Calculated properties

Task: estimate the DFT (PBEsol) result for LaAgZn$_2$ [Pnma, #62].
Answer: average DOS within approximately ±0.4 eV of the Fermi level 0.687 states/eV per atom, G$_{VRH}$ 26.30 GPa, Young's modulus (Voigt–Reuss–Hill average) 70.46 GPa, ν (Hill average) 0.340, longitudinal wave velocity of the polycrystalline aggregate 3.717 km s⁻¹ and transverse sound velocity v$_t$ of the polycrystalline aggregate 1.832 km s⁻¹

Q: What does r2SCAN meta-GGA give for a CoPdSn$_2$(10$\bar{1}$0) slab [P$\bar{3}$m1, #164] (6.8 Å film) (remark: doubtful: it includes the strain energy of another functional's geometry)?
A: The surface energy is 1.18 J m-2.

Task: estimate the HSE06 hybrid DFT result for a CaZrP(100) slab [P4/nmm, #129] (6.2 Å film).
Answer: average DOS within approximately ±0.2 eV of the Fermi level 0.536 states/eV per atom

Task: estimate the AM05 result for an Au atom occupying a Zn lattice site in Fe$_3$ZnC [Pm$\bar{3}$m, #221] (1 in 8) (remark: doubtful).
Answer: net μ$_{spin}$ per cell 34.86 Bohr magnetons